Computed values

Task: estimate the HSE06-D3(BJ)//r2SCAN+rVV10 with a ωB97M-V cluster correction result for the etch step (*O)2SiF2 + FNO(g) → (*O)SiF3 + *ONO (FNO breaking the Si-O back bond) on amorphous SiO2 with an areal fluorine density of 4.1 atoms/nm² (fourfold-coordinated Si, initially 1.56/1.58 Å from its F neighbors and 1.60/1.61 Å from its O neighbors, 1.61 Å bond dissociates, 1.45 nm² simulation cell) (remark: r2SCAN+rVV10 missed its lab check on barriers; a lower path may exist; one patch of a glass that a learned potential made; one site of one small amorphous model; the surface is metastable, as it has a lower form).
Answer: E(TS) − E(adsorbed reactants) 0.42 eV, relative TS energy (separated reactants = 0) 0.16 eV, reverse barrier 0.23 eV and overall reaction barrier, taken as the greatest climb from any state to one after it 0.42 eV

Task: estimate the RPBE//r2SCAN+rVV10 result for the etch step (*N)2(*NH)Si(OH) + HF(g) → (*N)(*NH)SiF(OH) + *NH (HF breaking the Si-N back bond (to *N)) on β-Si3N4(0001) with 6.0 NH2 and 6.0 NH per nm² (1.50 nm² cell) (remark: r2SCAN+rVV10 missed its lab check on barriers; a higher saddle may lie on the way).
Answer: E(TS) − E(adsorbed reactants) 2.28 eV, relative TS energy (separated reactants = 0) 1.89 eV and reverse barrier 1.47 eV